Calculated properties

| Crystal | Symmetry | Method | Remark | Result |
|---|---|---|---|---|
| GaNi2Co | P4/mmm | HISS | doubtful: the cell isn't fully relaxed | density of states within about 0.2 eV of the Fermi energy 0.190 states/eV per atom; spin polarization near EF 14.83 %; largest atomic spin magnetic moment 1.886 μ_B |
| Na2Cs2OI2 | I4/mmm | PBEsol | - | volume per atom 34.0 Å³ per atom |